- HgZn$_{2}$Cl$_{6}$ (space group P1, no. 1): r²SCAN+rVV10 calculated band gap 3.26 eV
- LiInSn (space group P6$_{3}$mc, no. 186): r2SCAN meta-GGA density 5.37 g/cm³, cohesive energy 2.68 eV/atom, states at Fermi level 0.07 per eV per atom